Simulation summary

PBE+D3(BJ) run on Nb₃S₄Se₂ (P1) finished: energy of mixing from NbSe2 and NbS2 in the R3m structure = -1.602 meV/atom
PET-OMAD-S (machine-learned potential) run on Al₁₁Nb₂W₂Zn (Cm), far pair finished: interaction energy of the pair (negative for attraction) = 0.115 eV
GGA-PBEsol run on silicon monophosphide (SiP), 2D slab finished: ionization potential = 5.7 eV
PET-OMat-S (machine-learned potential) run on In3Ga3S2Se4 (Cm), sheet, 1 layer (remark: doubtful: it includes the strain energy of another functional's geometry) finished: energy of formation = -0.5 eV per atom